DFT results

When an ilmenite-type NbLiO$_3$(0001) slab (space group #148) (Li-terminated, with 3 O beneath) is calculated with DFT-r2SCAN, the calculated forbidden gap width at the crystal surface is 4.42 eV. We ran DFT-r2SCAN on the (010) surface of magnesium mercury sulfide (MgHgS$_2$) (space group #8) (MgHgS$_2$-terminated, with MgHgS$_2$ beneath) and found that its calculated forbidden gap width at the crystal surface is 1.48 eV. When the (21-34) surface of strontium calcium oxide (SrCaO$_2$) (space group #166) (SrCaO$_2$-terminated, with SrCaO$_2$ beneath) is calculated with DFT-r2SCAN, the calculated forbidden gap width at the crystal surface is 3.00 eV. We ran r2SCAN+rVV10 on the (110) surface of cadmium zinc telluride (Cd$_7$ZnTe$_8$) (space group #216) (Te-terminated, with a half layer of Cd$_4$Te$_2$ and Cd$_3$ZnTe$_4$ beneath) and found that its calculated forbidden gap width at the crystal surface is 1.05 eV. When the (110) surface of KMnHP3O10 (space group C2/c) (ending in half a plane of MnH over K) is calculated with r2SCAN+U, the calculated forbidden gap width at the crystal surface is 1.00 eV. When the (010) surface of barium tin fluoride (Ba$_2$SnF$_8$) (space group #12) (terminated by 2 F, with Ba$_2$SnF$_4$ beneath) is calculated with DFT-r2SCAN, the calculated forbidden gap width at the crystal surface is 5.40 eV. We ran DFT-r2SCAN on the (110) surface of antiperovskite Ca3BiN (space group Pm-3m) (ending in half a plane of Ca over CaBiN) and found that its calculated forbidden gap width at the crystal surface is 0.47 eV. We ran r2SCAN+U on the (10-10) surface of strontium chromium molybdenum oxide (Sr$_3$Cr$_2$MoO$_9$) (space group #164) (terminated by a half layer of O, with SrCrO, 2 O and SrMoO beneath) and found that its calculated forbidden gap width at the crystal surface is 0.95 eV. We ran DFT-r2SCAN on the (001) surface of Ge(SeO3)2 (space group P21/c) (ending in O over Se) and found that its calculated forbidden gap width at the crystal surface is 3.80 eV. We ran r2SCAN+rVV10 on a C$_{22}$H$_{18}$CuLu$_2$N$_2$O$_{18}$(01-1) slab (space group #2) (terminated by H (out of CH), with 3 H (out of CH$_4$), C, CH (out of CH$_4$), C (out of CH) and H beneath) and found that its calculated forbidden gap width at the crystal surface is 1.92 eV. When a BaTeSe$_3$(100) slab (space group #62) (Te-terminated, with 3 Se beneath) is calculated with r2SCAN+rVV10, the calculated forbidden gap width at the crystal surface is 1.46 eV. When a Ni$_3$Se$_4$O$_{10}$Cl$_2$(021) slab (space group #12) (terminated by O (out of SeO), with Se (out of SeO) and NiO$_2$Cl beneath) is calculated with r2SCAN+U, the calculated forbidden gap width at the crystal surface is 3.13 eV. We ran DFT-r2SCAN on the (010) surface of cadmium zinc oxide (Cd$_3$ZnO$_4$) (space group #31) (O-terminated, with CdZnO beneath) and found that its calculated forbidden gap width at the crystal surface is 0.01 eV. When an orthorhombic MnCaO$_3$(001) slab (terminated by 2 O, with O beneath) is calculated with r2SCAN+U, the calculated forbidden gap width at the crystal surface is 1.27 eV. When a VPO$_4$F(11-1) slab (space group #15) (terminated by a half layer of O, with P, a half layer of O and 2 O beneath) is calculated with r2SCAN+U, the calculated forbidden gap width at the crystal surface is 0.92 eV. When a tri-α-PbO2-type Ta$_2$ZnO$_6$(131) slab (terminated by 2 O, with O beneath) is calculated with DFT-r2SCAN, the calculated forbidden gap width at the crystal surface is 3.35 eV. We ran r2SCAN+rVV10 on a BiSr$_4$AsO(110) slab (space group #107) (terminated by a half layer of Sr, with Sr$_2$BiAsO beneath) and found that its calculated forbidden gap width at the crystal surface is 1.14 eV. We ran r2SCAN+rVV10 on the (011) surface of cesium samarium manganese selenide (CsSmMnSe$_3$) (space group #63) (Mn-terminated, with Se beneath) (remark: 4f levels left out) and found that its calculated forbidden gap width at the crystal surface is 2.02 eV. When the (110) surface of CoAl2O4 (space group Fd-3m) (ending in half a plane of Al over O) is calculated with r2SCAN+U, the calculated forbidden gap width at the crystal surface is 2.57 eV. We ran r2SCAN+rVV10 on a C$_{10}$H$_{12}$CdN$_4$O$_4$(010) slab (space group #2) (H-terminated, with C, 2 H and C beneath) and found that its calculated forbidden gap width at the crystal surface is 4.12 eV. When an ilmenite TiNiO$_3$(01-12) slab (space group #148) (O-terminated, with O and NiTi beneath) is calculated with r2SCAN+U, the calculated forbidden gap width at the crystal surface is 2.99 eV. When an In$_2$GeS$_4$(201) slab (space group #12) (S-terminated, with S and In beneath) is calculated with DFT-r2SCAN, the calculated forbidden gap width at the crystal surface is 0.77 eV. When the (100) surface of orthorhombic CsCaI3 (space group Pnma) (ending in 2 I over Cs) is calculated with r2SCAN+rVV10, the calculated forbidden gap width at the crystal surface is 4.05 eV. We ran DFT-r2SCAN on an α-UNa$_2$O$_4$(110) slab (Na-terminated, with O beneath) and found that its calculated forbidden gap width at the crystal surface is 1.81 eV.